{"formula": "GaWSe3", "sg": "P3", "xc": "r2SCAN+rVV10", "E_form [eV per atom]": -0.63}
{"formula": "La3YGa4O12", "sg": "R3c, No. 161", "xc": "r2SCAN", "atomic volume [A^3/atom]": 11.6}
{"formula": "NbB12", "sg": "Fm-3m", "xc": "r2SCAN", "D_calc [g/cm³]": 3.74, "energy of cohesion [eV per atom]": 6.24, "electronic density of states at the Fermi level N(EF) [per eV per atom]": 0.13}
{"formula": "ScNbSe2", "sg": "P-6m2", "xc": "r2SCAN", "net magnetization [μ_B/atom]": 0.00}
{"formula": "Ti5ZnB3N2", "sg": "Cmcm, No. 63", "xc": "PBEsol", "net magnetization [μ_B/atom]": 0.00}
{"formula": "Li2CuVO4 (010)", "sg": "Pmn2_1, No. 31", "xc": "r2SCAN", "surface energy γ [J/m2]": 0.49}
{"formula": "AgCuO2", "sg": "I41/a", "case": "temperature: 600, bands: hse06, carriers: holes, doping: 19", "xc": "strained cells' stresses (r2SCAN+U)", "longitudinal elastic constant supplied to AMSET [GPa]": 149}
{"formula": "Ba6Ni5O15", "sg": "R32", "xc": "r2SCAN+U", "shear modulus [GPa]": 51, "modulus of elasticity [GPa]": 133}
{"formula": "tetragonal magnesium hydride", "case": "carriers: electrons", "xc": "a thermal average over PBEsol's bands (fitted to HSE06's)", "HSE06 conductivity effective mass of electrons [m0]": 0.495}
{"formula": "magnesium cyanamide (MgCN2)", "sg": "R-3m, No. 166", "xc": "r2SCAN", "shear modulus [GPa]": 31, "modulus of elasticity [GPa]": 85}
{"formula": "NaLiMo2O2Br2F8", "sg": "P-1", "case": "(1-10) surface", "xc": "r2SCAN+rVV10", "surface energy γ [J/m2]": 0.20}
{"formula": "Be4Te3S", "sg": "I-42m, No. 121", "xc": "r2SCAN+rVV10", "B0 [GPa]": 68}
{"formula": "IrTa3O9", "sg": "P6_322, No. 182", "xc": "r2SCANh", "optical permittivity ε_opt": 5.81, "min ω_opt(Γ) [cm⁻¹]": 58, "highest zone-centre vibrational frequency including the LO shift [cm⁻¹]": 1004}
{"formula": "Li2Rh2H3", "sg": "Cmmm", "case": "(201) surface", "xc": "r2SCAN", "surface energy γ [J/m2]": 1.20}
{"formula": "Mg3HgS4", "sg": "P-4m2", "xc": "r2SCAN", "atomic volume [A^3/atom]": 23.5}
{"formula": "LiVMoO6", "sg": "R3, No. 146", "xc": "HSE06", "calculated smallest valence-to-conduction band separation at the same k-point [eV]": 4.00}
{"formula": "CdZnSb3As", "sg": "P21/c", "xc": "r2SCAN", "atomic volume [A^3/atom]": 31.1}
{"formula": "Sc3O2S2", "sg": "R-3m, No. 166", "xc": "r2SCAN", "atomic volume [A^3/atom]": 14.8}
{"formula": "CaNi2(VO)2(PO4)4", "sg": "Pmc2_1, No. 26", "xc": "r2SCAN+U", "remark": "the magnetic order is undecided", "net magnetization [μ_B/atom]": 0.15}
{"formula": "LiZnGe", "sg": "Pnma", "case": "no spin", "xc": "r2SCAN", "D_calc [g/cm³]": 4.86, "energy of cohesion [eV per atom]": 2.52, "electronic density of states at the Fermi level N(EF) [per eV per atom]": 0.235}
{"formula": "CsTlCu2Ge2Se6 (210)", "sg": "P4cc, No. 103", "xc": "r2SCAN", "remark": "perhaps lowered by a distortion", "surface energy γ [J/m2]": 0.19}
{"formula": "Ra2CuO3", "sg": "Cmcm, No. 63", "xc": "r2SCAN+U", "atomic volume [A^3/atom]": 18.3}
{"formula": "W2MoS6", "sg": "P3m1, No. 156", "xc": "HSE06", "calculated Eg [eV]": 1.29}
{"formula": "Ag2HgSiS4", "sg": "I-4, No. 82", "xc": "HSE06", "calculated smallest valence-to-conduction band separation at the same k-point [eV]": 2.16}